Calculations on Ti$_3$Pt$_3$Pb$_2$Si [No. 156] with PBEsol yield a hole mass (harmonic mean over directions) of 0.692 m_e, a shear modulus (Hill average) of 53.74 GPa, a Young's modulus (Hill average) of 143.6 GPa, an elastic constant C11 of 223.8 GPa and an elastic constant C12 of 110.7 GPa.
Calculations on HfIrPdIn [F-43m] with PET-OMAD-S (machine-learned potential) yield a bulk modulus of 178 GPa.
Calculations on InSb$_3$SeTe$_5$ [No. 6] with PET-OMat-S+D3(BJ) (machine-learned potential) yield a formation energy of -0.19 eV/atom.
Calculations on t-HfO$_2$ (+2% uniaxial strain along [110]) with PBEsol yield an energy relative to the unstrained cell of 5.998 meV/atom and a uniaxial stress, positive in tension of 8.753 GPa.
With rMS-RPBEl, we obtain for HfS$_2$ [No. 29] a formation energy of -1.34 eV/atom.
Calculations on Sr2TaNbF14 [Pm] (+0.75% biaxial strain in the (001) plane) with r²SCAN (remark: without LO-TO splitting) yield a highest zone-center phonon frequency of 656 cm-1.
Calculations on PbMg$_4$SeTe$_4$ [No. 139] (at 2 GPa) with r²SCAN (remark: doubtful) yield a mean electronic relative permittivity of 9.698 and a long-wavelength refractive index (mean over directions) of 3.114.
With GFN1-xTB (tight binding), we obtain for In$_4$N$_3$As [No. 25] a volume of 19.1 Å³/atom.
Calculations on Mg4TaNbN6 [C2] with mBEEF yield a volume of 10.3 Å³/atom.
Calculations on LiRhTe$_2$ [No. 164] with r²SCAN yield a formation energy of -0.71 eV/atom.
With PBEsol, we obtain for CaScCu$_2$Sn$_2$ [No. 164] a lowest optical phonon at the zone centre (negative if imaginary) of 67.34 cm⁻¹.
Calculations on stannite Ag$_2$ZnSiSe$_4$ with r²SCAN yield a volume of 24.2 Å³/atom.